Simulation summary

- hydroxylated monoclinic HfO2(-111), with 2.3 terminal OH and 2.3 bridging OH per nm², band of the antisymmetric C-H stretch of CH2 bonded to C and Si (mixed with the antisymmetric C-H stretch of CH2 bonded to two C; one mode per cell) at the reacting site after the step O-H* + Si(nPr)Cl3 → O-Si(nPr)Cl2* + HCl, 1.3 nm² cell: r²SCAN+rVV10 (remark: not checked against measurements; the product may have lower forms) IIR per cell (E ⊥ surface) 0.3 km/mol
- Si(NHSiH3)(NH2)2-NH2 + H3PO4 reaction in water (Si–N bond breaking, silicon nitride cluster model), with 3 extra explicit water molecules and 1 M etchant, via an associative route: PBE0-D3(BJ)/SMD//B3LYP-D4 (remark: this method missed its lab check; in ωB97M-V/SMD it lies below a neighboring minimum, so is no barrier from that side) Gibbs free energy change from the isolated reactants to the second transition state (involving 2 H transfers) at 25 °C -34.6 kJ mol⁻¹
- CH3CH2CH3/NiAl(100) (Al-terminated): optB88-vdW//rev-vdW-DF2 (remark: the same calculation in rev-vdW-DF2 missed its lab check on binding energies) Gibbs free energy change on adsorption (harmonic) at 200 °C and 10 Pa 0.71 eV, Gibbs free energy change on adsorption (harmonic) at 300 °C and 10 Pa 0.92 eV, Gibbs free energy change on adsorption (harmonic) at 400 °C and 10 Pa 1.12 eV
- HfZrO4 (Pc), Au on Hf's site, net spin 1 μB at charge -2 and 0 μB at charge -3: r2SCAN (remark: it has rearranged away from the named sites) mass-weighted structural difference ΔQ = (Σ mi ΔR_i²)^½ between charge states -2 and -3 12.29 amu^½ Å, largest atomic displacement between the -2 and -3 charge states 0.80 angstrom
- non-crystalline In–Ga–Zn oxide with [In]:[Ga]:[Zn] = 3:1:1, O atom (bonded to 3 In and 1 Ga; 3.02 Å from the defect) at interstitial H (charge -1; as a hydroxyl; nearest metals Ga at 2.5 Å, In at 2.6 Å, In at 2.6 Å, Ga at 2.6 Å and In at 3.1 Å): r2SCAN (remark: not checked against measurements; a learned potential made the glass; metals trap two of the electrons, and in HSE06 such forms are almost never as stable as charge +1; without the cell's charged background, about 0.2 eV higher per unit of positive charge; with the core hole its sign may differ) initial-state O 1s core-level binding energy shift relative to the O average in the defect-free film 0.57 eV, change in the atom's initial-state O 1s binding energy on introducing the defect -0.06 eV
- reaction Ru(cymene)(tmm)* → Ru(cyclo[C(C(CH3)2)CHCHC(CH3)CHCH])(tmm)* + H* on Ru(0001) precovered with 10.1 H per nm², 1.59 nm² cell, cymene: p-cymene, tmm: trimethylenemethane: harmonic transition-state theory on rev-vdW-DF2 (remark: this method missed its lab check on clean surfaces' barriers; the search may have missed a lower arrangement of the layer; any barrier to entering the layer is left out; may be too fast, as any rise to the separated fragments isn't counted) log10(reaction probability per collision from the gas) at 300 °C, site blocking by the layer ignored 0.0
- Pt in place of one Ta atom 0.9 Å below the N-terminated ε-TaN(10-11) surface: rev-vdW-DF2 (remark: a host atom moved far off its site) height h of Pt above the top atoms of the bare surface -1.20 angstrom, off-center displacement of Pt 0.38 angstrom, shortest Pt–N distance 2.20 angstrom, shortest Pt–Ta distance 2.55 angstrom, partial charge on Pt from Bader analysis -0.58 e, largest shift in a host atom's position 1.44 angstrom
- indium gallium oxide (amorphous, 1 In per 5 Ga), Ga atom (bonded to 5 O; 3.99 Å from the defect) at an O vacancy (charge +2; the missing O was bonded to 1 In and 2 Ga; nearest metals Ga at 2.5 Å, In at 2.7 Å, In at 3.4 Å, Ga at 3.6 Å and Ga at 3.7 Å): r2SCAN (remark: not checked against measurements; a learned potential made the glass; includes a lasting rearrangement of the glass; without the cell's charged background, about 0.2 eV higher per unit of positive charge; with the core hole its sign may differ) initial-state Ga 1s core-level binding energy shift relative to the Ga average in the defect-free film -0.31 eV, change in the atom's initial-state Ga 1s binding energy on introducing the defect -0.33 eV
- zinc-blende ZnS (F-43m), substitutional Ag impurity at the Zn site neighboring the H interstitial, charge 0, atom: Ag with 1 H at 2.01 Å and 3 S at 2.42 Å, part of the defect: PBEsol ΔSCF on r²SCAN geometries (remark: such values missed their lab check, which had only other elements) Ag 3d core-level shift with respect to Ag_Zn in the -1 charge state 1.20 eV
- Si on Hf's site near the interface of HfO2 on Si(001), 2.4 Å into the amorphous HfO2 from interface 2, the lower (001) face of Si against HfO2, at a site bonded to 7 O: HSE06 (remark: one site in one model; shallow levels aren't counted) thermodynamically stable charge state across the entire band gap of Si 0.00 e
- wurtzite AlN (P63mc), Ti on Al's site next to interstitial H, charge +1, spin 1/2, about Cs symmetry, nucleus: Al with 4 N at 1.89 to 1.90 Å, 3.2 Å from the atom with the most spin, mean of 2 alike: r²SCAN on HSE06 geometries (remark: this charge is never the stable one) ²⁷Al quadrupolar coupling constant 1.39 MHz, ∫(ρ↑ − ρ↓) dV over the atom's Voronoi cell 0.004 electrons
- the product complex of the gas-phase ligand exchange Ti(CH3)F3 + Al(CH3)3 → Ti(CH3)2F2 + Al(CH3)2F, singlet: ωB97X-D3(BJ) Al-F internuclear distance for the bond formed in going from reactants to products 1.81 angstrom, MBO(Al–F) for the bond formed during the reaction 0.59
- additional N atom in a-Al60Ti40, mean across supercells, equilibrium occupancy θ = 0.5 at the most stable site, ideal N2 gas: RPBE on rescaled r²SCAN geometries (remark: not checked against measurements; a learned potential made the glass) base-10 logarithm of the gas pressure in bar at 25 °C -69.7, base-10 logarithm of the gas pressure in bar at 100 °C -53.9, base-10 logarithm of the gas pressure in bar at 400 °C -26.0
- one Si atom on a suspended h-BN monolayer with a B-centred tetravacancy (the B and its three nearest neighbours removed), at the TS for diffusion through the layer: r²SCAN+rVV10 (remark: bonds of the sheet break open; within the noise) 3rd highest harmonic normal-mode frequency of the guest with all host atoms frozen 81 cm-1
- TiB2 (titanium diboride) (P6/mmm), osmium impurity atoms dissolved, rich limits from the elemental reference phases or the onset of spontaneous vacancy formation, neglecting secondary compound phases: optB86b-vdW on r²SCAN geometries (remark: not checked against measurements; may not be converged with the cell's size; this route is in doubt) activation energy for interstitial diffusion at equilibrium under Ti-rich conditions, referenced to the most stable site 8.09 eV, activation energy for interstitial diffusion at equilibrium under B-rich conditions, referenced to the most stable site 11.38 eV
- IrCl(CO)3* → Ir(CO)3* + Cl* on Ir(111) already carrying 7.8 × 10¹⁴ O adatoms/cm², surface cell area 1.03 nm²: harmonic transition-state theory on optB88-vdW//rev-vdW-DF2 (remark: the same calculation in rev-vdW-DF2 missed its lab check on clean surfaces' barriers; may be too fast, as any rise to the separated fragments isn't counted) log10(kf/s⁻¹) at 200 °C 4.2, log10(kf/s⁻¹) at 300 °C 5.6, log10(kf/s⁻¹) at 400 °C 6.7, log10(reaction probability per collision from the gas) at 300 °C, site blocking by the layer ignored 0.0